With PBE0-D3(BJ)/SMD//B3LYP-D4, we obtain for the cleavage of the Si–N bond of the silicon nitride cluster model Si(OH)₃-NH₂ by HF in aqueous solution (associative pathway, 2 additional explicit waters, etchant concentration 1 mol/L) (remark: this method missed its lab check) a Gibbs free energy of the reactant complex relative to the separated reactants at 25 °C of -4.8 kJ mol⁻¹, a Gibbs free energy change at 25 °C from the separated reactants to transition state 1 (Si-F bond-forming step) of 17.9 kJ mol⁻¹, a Gibbs free energy of the intermediate (adduct) relative to the separated reactants at 25 °C of -43.0 kJ mol⁻¹, a relative free energy of TS2 at 25 °C (Si-N cleavage, separated reactants taken as zero) of -19.2 kJ mol⁻¹ and a ΔG(separated reactants → product complex) at 25 °C of -55.6 kJ mol⁻¹.

With r²SCAN+rVV10//rev-vdW-DF2, we obtain for the reaction Sc(N(CH3)2)3(g) + SiH2Cl2(g) → ScSi(s) + 3 CH3NCH2(g) + 3/2 H2(g) + 2 HCl(g) (remark: this method missed its lab check, putting depositions too far uphill) a ΔE_rxn (electronic) of 4.65 eV, a Gibbs reaction energy at 200 °C, all gases at 1 bar each of 1.29 eV, a Gibbs reaction energy at 300 °C, all gases at 1 bar each of 0.69 eV and a Gibbs reaction energy at 400 °C, all gases at 1 bar each of 0.09 eV.

With r²SCAN ΔSCF, we obtain for the point defect Tc_C in cubic carbon in #227 (charge -1, atom: C with 3 C at 1.50 Å and 1 Tc at 1.82 Å, 1.8 Å from the defect) (remark: such values missed their lab check; one k-point can split like atoms by about 0.3 eV) a C 1s binding energy shift with respect to the pristine bulk of -2.79 eV, an initial-state C 1s binding-energy shift with respect to the pristine crystal of -2.59 eV and a final-state contribution to the C 1s core-level shift relative to the perfect crystal of -0.20 eV.

Calculations on F on O's site next to Mg on Ga's site in β-Ga2O3 in C2/m (charge +1, spin 1/2, on the O site with 3 Ga at a mean 1.91 Å and the Ga site with 6 O at a mean 2.00 Å, about C1 symmetry, nucleus: O with 3 Ga at 1.85 to 1.93 Å, 2.77 Å from the atom with the most spin) with HSE06 yield a principal component of A(¹⁷O) with the smallest absolute value of 1.09 MHz, a ¹⁷O principal hyperfine coupling constant (middle by magnitude) of 1.24 MHz, a ¹⁷O HFC principal value A_ii (greatest in magnitude) of -15.4 MHz and a core-polarisation term of the isotropic ¹⁷O HFCC of 4.32 MHz.